First-principles data

Q: What does r2SCAN give for TaNbCu3Al3 (P4mm, tetragonal) (ε_biax = -3% in the (001) plane)?
A: The relative change in the (001) interplanar spacing is 3.248 %.

Task: estimate the BEEF-vdW result for Ni2Sn (Fd-3m, cubic).
Answer: Hill shear modulus 28.53 GPa, polycrystalline Young's modulus (Hill) 79.32 GPa, single-crystal elastic constant C11 136.0 GPa, single-crystal elastic constant C12 112.6 GPa, single-crystal elastic constant C44 51.13 GPa and Hill-averaged Poisson ratio 0.390

Task: estimate the PBEsol result for MgCdPd3Si (R3m, rhombohedral) (-0.8% uniaxial deformation along [1-100]) (remark: without LO-TO splitting).
Answer: highest-frequency Γ mode without LO–TO splitting 370 cm⁻¹

Task: estimate the r2SCAN+D3(BJ)-ATM result for PdInSn (F-43m, cubic).
Answer: volume per atom 21.8 Å3/atom

Q: What does HISS give for SrZn2GaSi (I4mm, tetragonal) (remark: without LO-TO splitting)?
A: The highest-frequency Γ mode without LO–TO splitting is 323 cm⁻¹.

Task: estimate the PBEsol result for NiCN2 (P-6m2, hexagonal) (P = 4 GPa).
Answer: a-axis length 2.980 angstrom, unit cell dimension c 9.119 angstrom, theoretical density 4.673 g/cc, mean NN distance 1.432 angstrom, shortest C–neighbor distance in the first coordination shell 1.240 angstrom and longest C–X distance (X = first-shell neighbor) 1.240 angstrom

Task: estimate the r2SCAN result for YScO4 (Cm) (+1% biaxial strain in the (010) plane).
Answer: total energy per atom referenced to zero strain 1.667 meV atom⁻¹ and mean biaxial stress (tension positive) 2.299 GPa

Q: What does GFN1-xTB (tight binding) give for Be3ZnSeTe3 (Pm) (+2% biaxial strain in the (100) plane, other dimensions held)?
A: The total energy per atom referenced to zero strain is 10.05 meV atom⁻¹ and the mean biaxial stress (tension positive) is 3.492 GPa.

Task: estimate the Stillinger-Weber (force field) result for Hg2SSe (P-4m2, tetragonal) (remark: without LO-TO splitting).
Answer: highest-frequency Γ mode without LO–TO splitting 342 cm⁻¹

Q: What does N12 give for Mn2RuC6N6 (P-31m) (remark: not the ground state)?
A: The theoretical bandgap is 1.44 eV.

Q: What does r2SCAN give for AuAgIn2O4 (P-6m2, hexagonal) (P = 4 GPa)?
A: The lowest zone-centre optic mode frequency (negative when imaginary) is 24.14 cm⁻¹.

Task: estimate the PET-OMat-S (machine-learned potential) result for Al3As2Sb (P3m1, trigonal).
Answer: single-crystal elastic constant C44 30.43 GPa, Hill-averaged Poisson ratio 0.256, Vickers hardness predicted by an empirical model 5.184 GPa, polycrystalline P-wave velocity 5.248 km s⁻¹, speed of sound (shear waves, polycrystal) 3.007 km s⁻¹ and θD from elastic constants 337.0 K

Task: estimate the MACE-MPA-0 (machine-learned potential) result for BeMgSe2 (P-4m2, tetragonal).
Answer: Hill shear modulus 26.99 GPa, polycrystalline Young's modulus (Hill) 70.13 GPa, single-crystal elastic constant C11 102.2 GPa, single-crystal elastic constant C12 21.03 GPa, single-crystal elastic constant C13 45.86 GPa and single-crystal elastic constant C33 96.35 GPa

Task: estimate the r2SCAN result for CdAlGaSe3Te (P1) (-1.5% biaxial strain in the (100) plane).
Answer: longest Ga–X distance (X = first-shell neighbor) 2.605 angstrom and relative change in the (100) interplanar spacing 1.243 %

Q: What does rev-vdW-DF2 give for Cs2Ag2HfS4 (C222, orthorhombic)?
A: The E_form is -1.21 eV/atom.

Task: estimate the r2SCAN result for Al3P2As (C222, orthorhombic) (P = 3 GPa).
Answer: a-axis length 5.479 angstrom, b lattice parameter 16.43 angstrom, unit cell dimension c 5.479 angstrom, theoretical density 2.932 g/cc, mean NN distance 2.361 angstrom and shortest P–neighbor distance in the first coordination shell 2.349 angstrom

Task: estimate the HSE03 result for Au3Cu (Cmmm, orthorhombic).
Answer: theoretical bandgap 0.00 eV
When Au3Cu (ordered L1_2, Pm-3m) is measured, the band gap is 0 eV (metallic, no gap).

Q: What does HSE06 give for In3Al2As4Sb (Imm2, orthorhombic)?
A: The theoretical bandgap is 0.89 eV.

Q: What does PET-OMat-S (machine-learned potential) give for NbAu4 (I4/m, tetragonal) (-2.4% uniaxial deformation along [001])?
A: The volume per atom is 17.8 Å3/atom.

Task: estimate the HSE06 result for TaC (Cmcm, orthorhombic).
Answer: lowest zone-centre optic mode frequency (negative when imaginary) 149.1 cm⁻¹

Q: What does HSE06 give for In2Bi (P63/mmc)?
A: The volume per atom is 28.9 Å3/atom.

Task: estimate the PET-OMat-S+D3(BJ) (machine-learned potential) result for CaNb2O6 (C2/m, monoclinic).
Answer: Hill shear modulus 47.73 GPa, polycrystalline Young's modulus (Hill) 122.9 GPa, largest normal-mode wavenumber at the simulation cell's Brillouin-zone center 839.5 cm⁻¹, Hill-averaged Poisson ratio 0.288, polycrystalline P-wave velocity 6.156 km s⁻¹ and speed of sound (shear waves, polycrystal) 3.360 km s⁻¹

Task: estimate the vdW-DF-cx result for WSi5C6 (P3m1, trigonal).
Answer: density of states within about 0.4 eV of the Fermi energy 0.180 states/eV per atom

Q: What does PBEsol give for Cs2KLa3Te6 (C2/m, monoclinic) (remark: without LO-TO splitting)?
A: The highest-frequency Γ mode without LO–TO splitting is 141 cm⁻¹.

Q: What does PBEsol give for V8Rh (I4/mmm, tetragonal) (remark: without LO-TO splitting)?
A: The highest-frequency Γ mode without LO–TO splitting is 330 cm⁻¹.

Task: estimate the r2SCAN+D3(BJ) result for Sb3ScSe2S2Te2 (Cm).
Answer: electron band mass 0.28 m_e

Task: estimate the HSE06 result for Nb3CrC4 (Pm-3m, cubic) (ε_biax = -2% in the (001) plane) (remark: without LO-TO splitting).
Answer: highest-frequency Γ mode without LO–TO splitting 686 cm⁻¹

Task: estimate the HSE06 result for TeOBr2I2 (C2/m) (on the lattice of WOBr2I2).
Answer: density of states within about 0.2 eV of the Fermi energy 0.474 states/eV per atom

Q: What does PBEsol+SOC give for CoIr5Ni3 (P31m) (remark: doubtful: it includes the strain energy of another functional's geometry)?
A: The enthalpy of mixing ΔH_mix from the P-3m1 end members Ir2Ni and Co2Ni is 15.32 meV atom⁻¹.

Task: estimate the PBEsol result for Zn2HgBiI3 (Pm, monoclinic) (remark: without LO-TO splitting).
Answer: highest-frequency Γ mode without LO–TO splitting 204 cm⁻¹

Q: What does PBEsol give for NaAuBaTeSe (P2, monoclinic) (-1.6% uniaxial deformation along [010])?
A: The static dielectric constant κ is 12.3.

Task: estimate the HSE06 result for Mg6SeTe5 (R3) (+3% biaxial strain in the (10-10) plane, other dimensions held) (remark: without LO-TO splitting).
Answer: highest-frequency Γ mode without LO–TO splitting 257 cm⁻¹